Simulation summary

formula & space group & method & remark & result \\
\hline
YHf$_{2}$Ir$_{2}$ & I4/mmm & DFT (r2SCAN) & - & electric field gradient (EFG) V$_{zz}$ at yttrium nuclei 4.30 ×10²¹ V/m²; yttrium electric field gradient (EFG) asymmetry parameter 0.00; electric field gradient (EFG) V$_{zz}$ at hafnium nuclei 15.6 ×10²¹ V/m²; hafnium electric field gradient (EFG) asymmetry parameter 0.00; magnitude of the Hf quadrupole coupling constant 1274 MHz; position of the highest-frequency peak in the hafnium NQR spectrum 273 MHz \\
CaPdZn & C2/m & DFT (r2SCAN) & - & avg. Bader charge (Ca) 1.37 e; avg. Bader charge (Pd) -1.15 e; avg. Bader charge (Zn) -0.22 e \\
Sc$_{3}$Fe$_{2}$Ge$_{4}$ & P$\bar{1}$ & DFT (r2SCAN) & - & elastic stiffness constant C$_{24}$ 3.5 GPa; elastic stiffness constant C$_{25}$ 6.1 GPa; elastic stiffness constant C$_{26}$ -4.3 GPa; elastic stiffness constant C$_{34}$ -23.4 GPa; elastic stiffness constant C$_{35}$ -5.5 GPa; elastic stiffness constant C$_{36}$ -0.8 GPa \\
AgPd$_{3}$S$_{4}$ & P4$_{2}$/m & DFT (r2SCAN) & - & maximum ρλ over the transport axes 59.4 ×10⁻¹⁶ Ω m² \\
NbCrIr$_{2}$ & P4/mmm & DFT (r2SCAN) & - & magnetic moment 0.00 μ_B/atom \\
Mg$_{4}$SiTe$_{6}$ & Cc & r²SCAN+rVV10 & - & electron mass 13° off the a-axis 0.26 mₑ; conduction-band effective mass normal to that direction 0.29 mₑ \\
KBiCuBr6 & C2 & r²SCAN+rVV10 & - & magnetic moment 0.00 μ_B/atom \\
K$_{3}$PmCl$_{6}$ & P2$_{1}$/c & r²SCAN+rVV10 & 4f levels left out & formation energy relative to the convex hull 41 meV/atom; density ρ 2.56 g/cc \\
CsRbV2Cl8 & R-3 & hybrid DFT (HSE06) & - & calculated VBM–CBM gap 3.59 eV \\
SrAg$_{8}$Te$_{6}$ & R$\bar{3}$ & r²SCAN+rVV10 & - & volume per atom 26.6 Å³/atom \\
YAlGeO5 & Pbam & DFT (r2SCAN) & - & yttrium 4d occupation number per atom 1.1; band center ε_4d − E$_{VBM}$ of occupied Y states -2.60 eV; aluminum 3p occupation number per atom 0.6; band center ε_3p − E$_{VBM}$ of occupied Al states -3.52 eV; germanium 4s occupation number per atom 0.6; band center ε_4s − E$_{VBM}$ of occupied Ge states -7.47 eV \\
SrPd$_{2}$Ga$_{3}$ & P6/mmm & DFT (r2SCAN) & - & real permittivity ε′ at 633 nm -8.5; imaginary part of the relative permittivity at 633 nm 8.7 \\
Hf3NbN & Pm-3m & DFT (r2SCAN) & - & bulk modulus B 170 GPa \\
Pd$_{13}$In$_{9}$ & C2/m & DFT (r2SCAN) & - & Fermi-level DOS projected onto Pd 4d orbitals (per eV per Pd atom) 0.23; Fermi-level DOS projected onto In 5s orbitals (per eV per In atom) 0.070; Fermi-level DOS projected onto In 5p orbitals (per eV per In atom) 0.40 \\
BaIn$_{3}$ & P6$_{3}$/mmc & DFT (r2SCAN) & - & CIELAB lightness L* 80; CIE 1976 a* coordinate 0.00; colour coordinate b* 1; CIELAB chroma C* 1 \\
Na2Mn2O3 & P43212 & r²SCAN+U & - & energy offset ΔE to the next same-spin valence band 0.00 eV \\
YPd$_{4}$Au$_{2}$ & I4/mmm & DFT (r2SCAN) & - & density of states at the Fermi level 0.33 per eV per atom \\
BaAu$_{2}$P & I$\bar{4}$m2 & r²SCAN+rVV10 & - & maximum ρλ over the transport axes 28.2 ×10⁻¹⁶ Ω m² \\
RbLiCl2 & Cmcm & r²SCAN+rVV10 & - & electric field gradient (EFG) V$_{zz}$ at rubidium nuclei -1.51 ×10²¹ V/m²; rubidium electric field gradient (EFG) asymmetry parameter 0.37; magnitude of the Rb quadrupole coupling constant 4.86 MHz; position of the highest-frequency peak in the rubidium NQR spectrum 2.48 MHz; electric field gradient (EFG) V$_{zz}$ at lithium nuclei -0.037 ×10²¹ V/m²; lithium electric field gradient (EFG) asymmetry parameter 0.43 \\
Au5Al2Bi & Immm & DFT (r2SCAN) & - & maximum ρλ over the transport axes 22.8 ×10⁻¹⁶ Ω m² \\
Sr$_{3}$Pd$_{3}$Ga$_{2}$ & Cmcm & DFT (r2SCAN) & - & density of states at the Fermi level 0.48 per eV per atom \\
Sr3PdIn3Sn2 & P-62m & DFT (r2SCAN) & - & width of the hyperbolic region 0.00 eV; mean imaginary part of the interband dielectric function from 800 to 2500 nm 27 \\
NaTlCd$_{2}$Cl$_{6}$ & C2/c & r²SCAN+rVV10 & - & shortest Cd–Cl distance 2.47 Å; shortest Na–Cl distance 2.74 Å; shortest Tl–Cl distance 3.08 Å \\
AgHg$_{2}$BS$_{4}$ & Pmn2$_{1}$ & DFT (r2SCAN) & - & elastic stiffness constant C$_{44}$ 18.4 GPa; elastic stiffness constant C$_{55}$ 21.1 GPa; elastic stiffness constant C$_{66}$ 18.8 GPa \\